{"compound": "NaIn(IO3)4", "space_group": "P21/c", "method": "r2SCAN+rVV10", "hole effective mass at 17° from the a axis [m_0]": 1.4, "effective mass of holes at 17° to the ab-plane normal [m_0]": 2.8, "hole eff. mass (b direction) [m_0]": 8.0}
{"compound": "tetragonal Mg₄ReN₅", "space_group": "#79", "method": "HSE06", "calculated energy band gap [eV]": 2.19}
{"compound": "monoclinic NpPu₂F₈", "space_group": "#12", "method": "r2SCAN+U", "volume [Å³/atom]": 13.9}
{"compound": "Y2Ga9Al", "space_group": "P4/mmm", "method": "r²SCAN", "formation energy [eV atom⁻¹]": -0.29}
{"compound": "orthorhombic LaAs₃O₉", "space_group": "#63", "method": "r²SCAN", "volume [Å³/atom]": 11.1}
{"compound": "Zn2SnSiAs4", "space_group": "I-42m", "method": "r²SCAN", "electron DOS effective mass [m_0]": 0.28, "electron effective density of states (Nc) at 300 K [cm⁻³]": 3.8e+18, "gap to the next-higher conduction band [eV]": 0.73, "m_h* [m_0]": 0.33, "hole density-of-states effective mass [m_0]": 0.84, "effective valence band density of states (300 K) [cm⁻³]": 1.9e+19}
{"compound": "monoclinic BaAg₂Se₂", "space_group": "#15", "method": "r2SCAN+rVV10", "average QTAIM atomic volume of Ag [Å^3]": 23.2, "average QTAIM atomic volume of Ba [Å^3]": 28.0, "average QTAIM atomic volume of Se [Å^3]": 32.8}
{"compound": "Sr2CuFeO6", "space_group": "Fm-3m", "method": "HSE06", "calculated minimum direct band gap [eV]": 0.22}
{"compound": "orthorhombic SrYCr₂O₈", "space_group": "#22", "method": "r2SCAN+U", "E_hull [meV atom⁻¹]": 54, "density ρ [g cm⁻³]": 4.04}
{"compound": "RbNaB2Br8", "space_group": "R-3", "method": "r2SCAN+rVV10 shifted to the HSE06 gap", "index of refraction at 589 nm for light polarized perpendicular to the c-axis": 1.83, "refractive index n_c at 589 nm": 1.82}
{"compound": "tetragonal Sc₂MgZr", "space_group": "#99", "method": "r²SCAN", "unsigned quadrupole coupling constant (QCC) of Zr [MHz]": 11.5, "highest Zr NQR frequency [MHz]": 3.45}
{"compound": "rhombohedral Ti₄GeSe₈", "space_group": "#166", "method": "r²SCAN", "nearest-neighbour Ti–Se distance [Å]": 2.56, "nearest-neighbour Ge–Se distance [Å]": 2.72}
{"compound": "V4Ga2CN", "space_group": "P-3m1", "method": "r²SCAN", "remark": "metallic, and in good metals electrons carry most of the heat", "Wiedemann–Franz electronic thermal conductivity at 300 K [W/(m K)]": 31, "B/G": 1.53, "longitudinal wave velocity [km/s]": 7.39, "transverse wave speed c_T [km/s]": 4.36, "Debye-averaged speed of sound [km/s]": 4.83, "characteristic Debye temperature Θ [K]": 635, "minimum lattice thermal conductivity κ_min [W/(m K)]": 1.7}
{"compound": "monoclinic PdZr₂Te₄", "space_group": "#12", "method": "r2SCAN+rVV10", "Pd-site V_zz [×10²¹ V/m²]": 1.16, "(V_xx − V_yy)/V_zz at the Pd site": 0.46, "unsigned quadrupole coupling constant (QCC) of Pd [MHz]": 18.4, "highest Pd NQR frequency [MHz]": 5.33, "Zr-site V_zz [×10²¹ V/m²]": -3.43, "(V_xx − V_yy)/V_zz at the Zr site": 0.10}
{"compound": "orthorhombic NaGaSiSe₄", "space_group": "#63", "method": "r2SCAN+rVV10", "average QTAIM charge of Na [e]": 0.86, "average QTAIM charge of Ga [e]": 1.12, "average QTAIM charge of Si [e]": 2.27, "average QTAIM charge of Se [e]": -1.06}
{"compound": "trigonal Ba₂Co₂AlF₁₁", "space_group": "#145", "method": "r2SCAN+U", "F 2p electron count per atom (filled states)": 5.8, "DOS-weighted average of E − E_VBM over occupied F 2p states [eV]": -3.81}
{"compound": "monoclinic CsKMnCl₄", "space_group": "#11", "method": "r2SCAN+U+rVV10", "volume [Å³/atom]": 30.4}
{"compound": "tetragonal EuMg₂Si₂", "space_group": "#139", "system": "151Eu Mössbauer spectrum", "method": "r²SCAN", "isomer shift (IS) at the Eu site relative to EuF₃ [mm/s]": -9.9, "quadrupole coupling eQV_zz at the Eu site [mm/s]": 5.42, "Eu-site V_zz [×10²¹ V/m²]": 4.31, "(V_xx − V_yy)/V_zz at the Eu site": 0.00}
{"compound": "ScInSn", "space_group": "P21/c", "method": "r²SCAN", "C_abs/V of a small sphere in water (400–700 nm) [μm²/μm³]": 11, "C_abs/V of a small sphere in water (700–1350 nm) [μm²/μm³]": 3.6}
{"compound": "orthorhombic LaLuNi₂Si₄", "space_group": "#38", "method": "r²SCAN", "real part of the dielectric function at 633 nm": 2.7, "ε_2 at 633 nm": 18}
{"compound": "orthorhombic CH₂N₅Rb", "space_group": "#62", "method": "r2SCAN+rVV10", "calculated energy band gap [eV]": 4.47}
{"compound": "tetragonal LuBi₂O₄Br", "space_group": "#123", "method": "r²SCAN", "Bi 6p electron count per atom (filled states)": 1.4, "DOS-weighted average of E − E_VBM over occupied Bi 6p states [eV]": -3.54, "O 2p electron count per atom (filled states)": 5.0, "DOS-weighted average of E − E_VBM over occupied O 2p states [eV]": -2.57, "Br 4p electron count per atom (filled states)": 5.5, "DOS-weighted average of E − E_VBM over occupied Br 4p states [eV]": -1.80}
{"compound": "monoclinic Rb₃CeAc₂Te₆", "space_group": "#12", "method": "r2SCAN+rVV10", "nearest-neighbour Ce–Te distance [Å]": 3.24, "nearest-neighbour Ac–Te distance [Å]": 3.33, "nearest-neighbour Rb–Te distance [Å]": 3.64}
{"compound": "Hf2Mn2Si2C", "space_group": "C2/m", "method": "r²SCAN", "orbital-resolved DOS at E_F for Hf 5d (eV⁻¹ per Hf atom)": 0.43, "orbital-resolved DOS at E_F for Mn 3d (eV⁻¹ per Mn atom)": 0.78, "orbital-resolved DOS at E_F for Si 3p (eV⁻¹ per Si atom)": 0.11, "orbital-resolved DOS at E_F for C 2p (eV⁻¹ per C atom)": 0.12}
{"compound": "Hf5Sn3N", "space_group": "P63/mcm", "method": "r²SCAN", "average QTAIM atomic volume of Hf [Å^3]": 15.5, "average QTAIM atomic volume of Sn [Å^3]": 27.3, "average QTAIM atomic volume of N [Å^3]": 12.5}
{"compound": "TiPt12In3", "space_group": "P4/mmm", "method": "r²SCAN", "reflectivity (450 nm) [%]": 60, "reflectivity (550 nm) [%]": 66, "reflectivity (633 nm) [%]": 65, "reflectivity (650 nm) [%]": 64}
{"compound": "Mg5IrAg", "space_group": "P4/mmm", "method": "r²SCAN", "unscreened Drude plasma frequency ħω_p [eV]": 5.92, "unscreened plasma energy (minimum over polarisation directions) [eV]": 5.65, "lowest bulk plasmon energy [eV]": 11.16, "localized surface plasmon resonance quality factor −ε_1/ε_2 at 633 nm": 1.0, "opaque-surface solar absorptance α_sol [%]": 29, "luminous transmittance of a 10 nm thick film [%]": 33}
{"compound": "triclinic C₉H₁₃ClNO₂P", "space_group": "#2", "method": "r2SCAN+rVV10", "electron effective mass [m_0]": 49.00}
{"compound": "orthorhombic SbOF₃", "space_group": "#71", "method": "r2SCAN+rVV10 shifted to the HSE06 gap", "E_onset (direct absorption, α = 1/μm) [eV]": 4.26, "calculated absorption threshold measured from the band-gap energy [eV]": 0.51, "E_onset (direct absorption, α = 10/μm) [eV]": 5.64, "optical absorption coefficient for vertical transitions at a wavelength of 589 nm [per μm]": 0.00, "photovoltaic efficiency limit of a 0.5 μm film from direct optical transitions [%]": 0.0}
{"compound": "tetragonal Pu₂Pt₂In", "space_group": "#127", "method": "r²SCAN", "bulk modulus [GPa]": 100}
{"compound": "monoclinic ordered Y₂BiSb₀.₅As₀.₅", "space_group": "#10", "method": "r2SCAN+rVV10", "average QTAIM charge of Y [e]": 1.74, "average QTAIM charge of Bi [e]": -1.65, "average QTAIM charge of Sb [e]": -1.77, "average QTAIM charge of As [e]": -1.88}
{"compound": "tetragonal Sc₂AuGe₂", "space_group": "#127", "method": "r²SCAN", "Sc 3d electron count per atom (filled states)": 1.9, "barycentre of the filled part of the Sc 3d band referenced to the Fermi energy [eV]": -2.03, "Au 5d electron count per atom (filled states)": 9.6, "barycentre of the filled part of the Au 5d band referenced to the Fermi energy [eV]": -5.23, "Ge 4s electron count per atom (filled states)": 1.4, "barycentre of the filled part of the Ge 4s band referenced to the Fermi energy [eV]": -9.24}